Within PBEsol, arsenic substituting for sulfur in tetragonal SrLa<sub>2</sub>S<sub>2</sub>F<sub>4</sub> [I4/mmm] (site fraction 1/8) is found to have a substitution energy of 3.37 eV.
Within HSE06, B1 scandium monoselenide is found to have a calculated band gap of 0.00 eV.